Computed values

an isolated pair of neutral Li and Mo atoms, lowest electronic state found, spin-unrestricted by scalar-relativistic LDA (remark: unlike r2SCAN's) -> net number of unpaired electrons at 0.5 Å 1, net number of unpaired electrons at 1.1 Å 1, net number of unpaired electrons at 1.2 Å 1, net number of unpaired electrons at 1.5 Å 3
isolated neutral Fe–W diatomic system, lowest electronic state found, spin-unrestricted by scalar-relativistic r2SCAN -> net number of unpaired electrons at 1.4 Å 2, net number of unpaired electrons at 1.5 Å 2, net number of unpaired electrons at 1.6 Å 2
single gas-phase pair of neutral Ca atoms, lowest electronic state found, spin-unrestricted by scalar-relativistic CCSD(T) (remark: less sure, as one determinant describes the pair poorly; unlike r2SCAN's) -> net number of unpaired electrons at 0.25 Å 0.00
isolated neutral Kr–Cs diatomic system, lowest electronic state found, spin-unrestricted by scalar-relativistic r2SCAN -> net number of unpaired electrons at 0.3 Å 1, net number of unpaired electrons at 0.35 Å 1, net number of unpaired electrons at 0.4 Å 1, net number of unpaired electrons at 0.45 Å 1, net number of unpaired electrons at 0.5 Å 1, net number of unpaired electrons at 0.6 Å 5
isolated neutral Li–Pt diatomic system, lowest electronic state found, spin-unrestricted by scalar-relativistic r2SCAN -> net number of unpaired electrons at 0.4 Å 1, net number of unpaired electrons at 0.45 Å 1, net number of unpaired electrons at 0.5 Å 1, net number of unpaired electrons at 0.6 Å 1, net number of unpaired electrons at 0.7 Å 1, net number of unpaired electrons at 0.8 Å 1
isolated neutral B–Nb diatomic system, lowest electronic state found, spin-unrestricted by scalar-relativistic MP2 (remark: unlike r2SCAN's) -> net number of unpaired electrons at 0.7 Å 2, net number of unpaired electrons at 0.8 Å 2, net number of unpaired electrons at 0.9 Å 2, net number of unpaired electrons at 1.2 Å 0.00, net number of unpaired electrons at 1.3 Å 0.00, net number of unpaired electrons at 1.4 Å 0.00
an isolated pair of neutral S and Cr atoms, lowest electronic state found, spin-unrestricted by scalar-relativistic CCSD(T) (remark: unlike r2SCAN's) -> net number of unpaired electrons at 1.5 Å 2
an isolated pair of neutral N and Mo atoms, lowest electronic state found, spin-unrestricted by scalar-relativistic r2SCAN -> net number of unpaired electrons at 0.45 Å 1, net number of unpaired electrons at 0.5 Å 1, net number of unpaired electrons at 0.6 Å 1, net number of unpaired electrons at 0.8 Å 1, net number of unpaired electrons at 0.9 Å 3, net number of unpaired electrons at 1 Å 3
isolated neutral V–Cu diatomic system, lowest electronic state found, spin-unrestricted by scalar-relativistic PBE0 (remark: unlike r2SCAN's) -> net number of unpaired electrons at 0.5 Å 0.00
an isolated pair of neutral Sc atoms, lowest electronic state found, spin-unrestricted by scalar-relativistic LDA (remark: unlike r2SCAN's) -> net number of unpaired electrons at 0.9 Å 2, net number of unpaired electrons at 1.4 Å 0.00, net number of unpaired electrons at 1.5 Å 0.00, net number of unpaired electrons at 1.6 Å 0.00, net number of unpaired electrons at 2 Å 0.00, net number of unpaired electrons at 2.2 Å 2
isolated atom of hydrogen, lowest spin-unrestricted state found by scalar-relativistic r2SCAN -> net number of unpaired spins 1, highest occupied orbital energy -8.03 eV
an isolated pair of neutral Sc and Hg atoms, lowest electronic state found, spin-unrestricted by scalar-relativistic Hartree-Fock (remark: unlike r2SCAN's) -> net number of unpaired electrons at 0.3 Å 1, net number of unpaired electrons at 2.6 Å 1
isolated neutral As–Re diatomic system, lowest electronic state found, spin-unrestricted by scalar-relativistic Hartree-Fock (remark: unlike r2SCAN's) -> net number of unpaired electrons at 0.35 Å 2, net number of unpaired electrons at 1.2 Å 2, net number of unpaired electrons at 1.4 Å 2, net number of unpaired electrons at 1.5 Å 2, net number of unpaired electrons at 1.6 Å 2, net number of unpaired electrons at 1.8 Å 2
an isolated pair of neutral Ne and Mn atoms, lowest electronic state found, spin-unrestricted by scalar-relativistic PBE0 (remark: unlike r2SCAN's) -> net number of unpaired electrons at 0.3 Å 1, net number of unpaired electrons at 1.3 Å 5
an isolated pair of neutral Ga and Cd atoms, lowest electronic state found, spin-unrestricted by scalar-relativistic r2SCAN -> net number of unpaired electrons at 2.2 Å 1, net number of unpaired electrons at 2.4 Å 1, net number of unpaired electrons at 2.6 Å 1
an isolated pair of neutral K and Ba atoms, lowest electronic state found, spin-unrestricted by scalar-relativistic r2SCAN -> net number of unpaired electrons at 0.8 Å 1, net number of unpaired electrons at 0.9 Å 1, net number of unpaired electrons at 1 Å 3, net number of unpaired electrons at 1.1 Å 5, net number of unpaired electrons at 1.2 Å 3, net number of unpaired electrons at 1.3 Å 3